First-principles data

crystal	symmetry	system	method	remark	result
Si$_{36}$N$_{22}$C$_{28}$H$_{54}$ model of a-SiCN:H at 39 at% H	-	reaction Si-C + CH3OH → Si-OCH3 + H-C of one molecule with one Si-C bond, scission of one 1.96 Å bond chosen for its low-lying transition state, with 1 N and 3 C around the attacked silicon and 1 H and 3 Si around the leaving carbon, whose other bonds lie 102°, 111° and 121° from it	PBE0-D3(BJ) on r2SCAN+rVV10 geometries	the glass is a bond-switching model	calculated zone-centre energy gap of the cell prior to the molecule's arrival 5.67 eV; calculated reactant-state energy gap of the cell at the Gamma point (molecule alongside) 5.67 eV; calculated HOMO–LUMO gap of the transition-state cell at Γ 5.55 eV; calculated zone-centre energy gap of the cell at the product geometry 5.70 eV
amorphous Ta$_2$O$_5$ surface bearing 4.7 OH groups per nm²	-	inhibitor layer of butanethiol (bound by BuSH + OH* → C4H9S* + H2O), lateral cell area: 1.27 nm²	optB88-vdW//r2SCAN+rVV10	r2SCAN+rVV10 missed its lab check on layers' densities and losses; one patch of a glass that a learned potential made; the full layer is unfavourable at 200 °C and 100 Pa; the slab has a lower form	saturated surface coverage, with filling stopped when sites run out or the energy gain per further molecule is more than 0.6 eV below that of the first 3.1 molecules per nm²
Ru	P6$_3$/mmc	Re solute–vacancy exchange jump into a neighboring Ru site, hop length 2.7 Å, hop vector (1, 1, 0) in units of the lattice vectors a, b, c	r2SCAN + a wind-force scattering model	this method missed its lab check; its sign is often wrong in transition metals	electromigration wind-force coefficient K, Z*$_{wind}$ × ρ, with j parallel to the jump vector (negative = force in the direction of electron flow) 184 uOhm cm
Pbcn HfO$_2$	-	lattice-matched to the polar phase's (001) plane under +1% biaxial strain, in its own preferred orientation by energy	DFT (LDA)	not checked against measurements	calculated band gap E$_g$ 4.57 eV
gas-phase reaction Ru(vtms)(CO)4 → Ru(CO)4 + SiMe3(vinyl)	-	vtms: vinyltrimethylsilane	a collision-limit estimate on ωB97M-V//PBE0-D3(BJ)	not checked against measurements	log10(k∞,max/s⁻¹) at 200 °C 5.9; log10(k∞,max/s⁻¹) at 300 °C 8.4; log10(k∞,max/s⁻¹) at 400 °C 10.1
α-quartz SiO2(10-10) with 7.6 vicinal silanols per nm²	-	etch step (*O)3Si(OH) + HF(g) + HF(g) → (*O)3SiF + HF(g) + H2O(g) (HF replacing OH, with a second HF as the proton's relay), 1.31 nm² cell	r2SCAN+rVV10	-	Δμ$_⊥$ per cell (outward positive, post-step minus pre-step surface, any gas product gone) 0.01 e Å
BP	F$\bar{4}$3m	Shockley partial of 30° character, Burgers vector 1/6⟨112⟩, line along ⟨110⟩, glide plane (111), core structure: shuffle set, without the glide set's core column, dipole array with cores 15 Å apart	HSE06 on r2SCAN geometries	the same calculation in r2SCAN missed its lab check; the structures' cores lie at unlike spacings	relative core energy ΔE$_{core}$ (vs the r2SCAN ground-state core, mean of B and P cores) 0.771 eV/Å
gas-phase reaction Rh(allyl)(cod) → Rh(allyl) + cod	-	cod: 1,5-cyclooctadiene	ωB97M(2)//PBE0-D3(BJ)	not checked against measurements	bond-breaking enthalpy at 298 K 316.2 kJ mol⁻¹
bixbyite Sc$_2$O$_3$	-	molybdenum dopant on a scandium site (MoSc), 8a site, CN = 6 (O), d$_{avg}$ = 2.12 Å	DD-RSH-CAM	-	ZPL position for hole capture by a center of charge 0 3.83 eV; reorganization energy for hole capture by the q = 0 defect 1.14 eV; mean phonon energy ħω for hole capture at q = 0 76 meV; lower bound on the electron–phonon coupling strength (Huang–Rhys S) for hole capture at defect charge 0 15.0; classical energy barrier for hole capture by multiphonon emission at charge 0 1.59 eV; peak emission energy E$_{em}$ for hole capture at charge 0 (if radiative) 2.69 eV
aqueous conversion of [Ta(C3H6NO3)(OH)4] (octahedral, singlet, ligand bound by 1 alcohol O and 1 carboxyl O, protonated at amine N) to [Ta(C3H5NO3)(OH)3] (octahedral, singlet, ligand bound by 1 alcohol O, 1 amine N and 1 carboxyl O)	-	balanced by liquid water; ligand, in any protonation state: L-serinate	LC-ωPBE-D3(BJ)/SMD//B3LYP-D4 with no outer waters	not checked against measurements	standard Gibbs energy difference (products − reactants) at 25 °C -12.5 kJ mol⁻¹
V_O at a (100) 180° domain wall in tetragonal PbTiO$_3$	-	a and b constrained to SrTiO$_3$ substrate values, total defect charge q = +2, defect at x, y, z = (0.5, 0, 0.5) in the non-polar parent phase cell, one per 65 Å² of wall area, no bowing or kinks during wall motion	LDA on r2SCAN+rVV10 geometries	not checked against measurements; may not be converged with the cell's length	domain-wall motion barrier without the defect, for the same wall area 0.360 eV
Cl-atom loss on electron ionization of gaseous LaOCl (products: LaO⁺ + Cl + 2 e⁻)	-	-	B2GP-PLYP-D3(BJ)//ωB97X-D3(BJ)	not checked against measurements	thermochemical threshold at 0 K 10.19 eV
gaseous SnFCl	-	name: chlorofluorotin	ωB97X-D3(BJ)	-	zero-point energy 0.070 eV
Cu2O(100) with 5.6 bridging OH per nm² (a model of copper's native oxide)	-	reaction O-[C4H12NSi]* + MoCl5 → O-MoCl4* + [C4H12NSi]Cl at a full inhibitor layer of bis(dimethylamino)dimethylsilane (bound by SiMe2(NMe2)2 + H* → SiC4H12N* + C2H7N; 1.4 per nm²), 1.43 nm² cell	r2SCAN+rVV10	-	QTAIM charge of the reacting O atom at the transition state -1.23 e; QTAIM charge of the reacting Si atom at the transition state 2.98 e; QTAIM charge of the reacting Mo atom at the transition state 1.86 e; QTAIM charge of the reacting Cl atom at the transition state -0.64 e
the reaction RhCp(CO)2(g) + 17/14 Al(CH3)3(g) + 1/2 H2(g) → RhAl(s) + 3/14 Al(CH3)2Cp(g) + CpH(g) + 2 CO(g) + 15/7 CH4(g)	-	-	r2SCAN+rVV10//rev-vdW-DF2	this method missed its lab check, putting depositions too far uphill	electronic contribution to the reaction energy -1.81 eV; Gibbs free energy of reaction at 200 °C and 1 bar partial pressure of each gas -3.14 eV; Gibbs free energy of reaction at 300 °C and 1 bar partial pressure of each gas -3.42 eV; Gibbs free energy of reaction at 400 °C and 1 bar partial pressure of each gas -3.68 eV
PH(ads) on PtSi(011) (b < a < c setting) with outermost Si layer	-	-	rev-vdW-DF2	-	smallest bond length between P of the adsorbate and Si of the surface 2.22 Å; smallest bond length between P of the adsorbate and Pt of the surface 2.59 Å; d(P–H) in the adsorbate 1.44 Å
clean Mo(110) surface	-	MoOF4 adsorbed on a full inhibitor layer of butanethiol (bound by BuSH → C4H9S* + ½ H2; 5.9 per nm²), less one molecule per cell,, lateral cell area: 1.54 nm²	rev-vdW-DF2//r2SCAN+rVV10	not checked against measurements; it binds more strongly between the inhibitors; the adsorbed precursor is ionized, so this holds only at about one per cell	molecular adsorption energy (negative if bound) -1.23 eV
the transition state in the aqueous cleavage of the Si-Si bond of SiH(SiH3)2-SiH3 (a cluster model of silicon) by HF with HCl	-	3 further explicit waters, etchant at 1 mol/L, its parts already together, direct path with no adduct; at this point: Si-F forms, Si-Si breaks and 2 H transfers	ωB97M-V/SMD//B3LYP-D4	-	Si–Si(leaving group) Wiberg bond index 0.43; net atomic charge of the silicon centre from intrinsic atomic orbitals 0.50 e; IAO charge on the leaving Si 0.01 e; WBI(Si–F, forming) 0.39
a-In–Ga–Zn–O with cation ratio In:Ga:Zn = 4:1:1	-	In atom (neighbours O at 2.06, 2.06, 2.16 and 2.20 Å; H at 2.05 Å; nearest metal Ga at 3.23 Å; 2.05 Å from the defect) at an O vacancy holding two H (charge 0; as two H on metals; the missing O was bonded to 4 In; nearest metals In at 2.2 Å, In at 2.2 Å, In at 2.2 Å, In at 2.3 Å and In at 3.7 Å)	LAK on r2SCAN geometries	such values missed their lab check, which had only other elements; a learned potential made the glass; includes a lasting rearrangement of the glass	¹¹⁵In nuclear quadrupole coupling constant (C_Q) 207 MHz; quadrupolar asymmetry 0.81
non-crystalline InGaZnO$_4$	-	O atom (bonded to 1 In, 1 Ga and 1 Zn; 2.67 Å from the defect) at an O vacancy (charge +2; the missing O was bonded to 1 Ga and 2 Zn; nearest metals Zn at 2.2 Å, Ga at 2.5 Å, Zn at 2.8 Å, Ga at 3.1 Å and Ga at 3.5 Å)	DFT (r2SCAN)	such values missed their lab check; a learned potential made the glass	oxygen-17 quadrupolar coupling C_Q 5.13 MHz; quadrupolar asymmetry 0.33
Fe-doped polar orthorhombic Hf$_{0.5}$Zr$_{0.5}$O$_2$ (Pca2₁) with Fe on 18.8% of cation sites and charge-compensating vacancies on 4.69% of O sites	-	fully relaxed, one Hf$_{13}$Zr$_{13}$Fe$_6$O$_{61}$ special quasirandom structure (SQS), single-domain, x_1 along the long axis and x_3 along P, with P referenced to fluorite	DFT (r2SCAN)	not checked against measurements; an electronic state is unsure	piezoelectric strain coefficient d$_{33}$ -2.4 pm/V; piezoelectric strain coefficient d$_{31}$ -3.2 pm/V; piezoelectric strain coefficient d$_{32}$ -1.6 pm/V; piezoelectric strain coefficient d$_{15}$ -3.3 pm/V; piezoelectric strain coefficient d$_{24}$ 9.5 pm/V; d$_{33,f}$ with in-plane substrate clamping, along c -3.88 pm/V
Cu	Fm$\bar{3}$m	Zr solute–vacancy exchange jump into a neighboring Cu site, hop length 2.53 Å, hop vector (0, 0.5, 0.5) in units of the lattice vectors a, b, c	PBEsol + a wind-force scattering model	the same calculation in r2SCAN missed its lab check; may depend on the cell's size	electromigration wind-force coefficient K, Z*$_{wind}$ × ρ, with j parallel to the jump vector (negative = force in the direction of electron flow) -240 uOhm cm
formation of Zr(OH)$_3$(OP(O)(OH)$_2$) and Zr(OH)$_3$(NH$_2$) from Zr(OH)$_3$(NHZr(OH)$_3$) and H$_3$PO$_4$ in water	-	undissociated solutes at 1 mol L⁻¹ in pure water, no explicit solvent molecules	LC-ωPBE-D3(BJ)/SMD//B3LYP-D4	checked against only a few measurements	ΔG of reaction (25 °C) -101.1 kJ mol⁻¹
anatase (TiO$_2$)	-	zinc dopant on a titanium site (ZnTi), charge-state-specific ground-state geometry	hybrid DFT (HSE06)	not checked against measurements	shift of the defect formation energy on -1.5% hydrostatic volume change, q = -2, Fermi level pinned at the valence band maximum 93 meV; ΔE$_{form}$ (-2% biaxial strain, (001) plane, q = -2, E$_F$ at VBM) 285 meV; formation energy change ΔE$_{form}$ at the VBM for defect charge -2 (uniaxial stress ∥ [100], -1% strain) 66 meV
vacant O site in amorphous Ga–Zn oxide (Ga:Zn = 1:2)	-	per-site values, averaged	HISS	a learned potential made the glass; leaves out levels buried in the valence band, so may be too shallow	filled KS defect level vs. CBM, q = 0 -2.43 eV
gas-phase reaction GeCl2(NH2)2 → GeCl(NH2)2 + Cl	-	-	PBE0-D3(BJ)	-	bond-breaking enthalpy at 298 K 395.2 kJ mol⁻¹; entropy change of the reaction at 298 K and 1 bar 146 J/(mol K)
an isolated pair of neutral Al and Hf atoms	-	lowest electronic state found, head-on collision, by centre-of-mass energy	scalar-relativistic Hartree-Fock	not checked against measurements	closest-approach distance at 300 eV 0.777 Å; closest-approach distance at 1000 eV 0.548 Å; closest-approach distance at 3000 eV 0.3796 Å
bare C54-phase TiSi$_2$(001)	-	reaction RuCpEt(CO)2 → C9H9O2Ru* + H* (by C-H scission; RuCpEt(CO)2 = dicarbonyl(cyclopentadienyl)(ethyl)ruthenium), cell footprint 1.57 nm², gas pressure set to 10 Pa	transition-state theory on rev-vdW-DF2//r2SCAN+rVV10	this method missed its lab check on sticking probabilities; includes a rearrangement of the surface; the adsorbed molecule has a nearly broken bond; the slab has a lower form; with estimated vibrations	k$_B$ T² d ln k/dT for the reaction from the adsorbed state at 250 °C 0.65 eV; log10 of the first-order rate constant for reaction of the adsorbed species, in s⁻¹, at 250 °C 6.4
aqueous [Al(C3H2O4)(H2O)4]⁺	-	octahedral, singlet, ligand bound by 2 carboxyl O; ligand, in any protonation state: malonate	B3LYP-D4/C-PCM with no outer waters	-	d$_{min}$(Al–O_carboxyl) 1.828 Å; Al–O(ligand carboxyl) bond length (max.) 1.836 Å; shortest Al–OH2 bond length 1.924 Å; longest Al–O(H2O) bond 1.947 Å
glassy Si$_4$O$_5$N$_2$	-	reaction Si-N + NH3 → Si-NH2 + H-N of one molecule with one Si-N bond, for one representative 1.71 Å Si–N bond, attacked Si coordinated by 4 N, leaving N by 3 Si, at 113° and 129° to the breaking bond	rev-vdW-DF2 on r2SCAN+rVV10 geometries	the same calculation in r2SCAN+rVV10 missed its lab check on reaction energies; a learned potential made the glass; other bonds change too; the attacked bond doesn't fully break	energy of the product minus that of the free molecule plus the empty glass 2.07 eV
clean W(110) surface	-	reaction Hf(NEtMe)4 → C12H31HfN4* + H* (by C-H scission; Hf(NEtMe)4 = tetrakis(ethylmethylamido)hafnium) at a full inhibitor layer of aniline (bound by aniline → C6H6N* + ½ H2; 2.0 per nm²), lateral cell area: 1.48 nm²	r2SCAN+rVV10	an unconfirmed saddle	QTAIM charge of the reacting W atom at the transition state 0.21 e; QTAIM charge of the reacting C atom at the transition state 0.17 e; QTAIM charge of the reacting H atom at the transition state -0.18 e
a free-standing (110) film of 10 cation layers cut from rock salt (Fm-3m) MgO	-	at -2% biaxial strain, bare	PBEsol on r2SCAN+rVV10 geometries	not checked against measurements	surface formation energy (mean of both faces, relative to the equally strained crystal) 2.40 J/m²; energy relative to the bulk rock salt (Fm-3m) phase without strain 386.6 meV per cation; energy of the equally strained crystal that it was cut from relative to the bulk rock salt (Fm-3m) phase without strain 29.4 meV per cation; magnitude of the vacuum-level offset between the two faces 0.00 eV